DFT results

formula & space group & method & result \\
\hline
güggenite (MgCu2O3) & - & r²SCAN+U & shear modulus 70 GPa; Young's modulus 174 GPa \\
InSiPS2 & C222_1 & r²SCAN+rVV10 & density 3.48 g/cm³; energy above competing phases 65 meV/atom; cohesive energy 3.96 eV/atom \\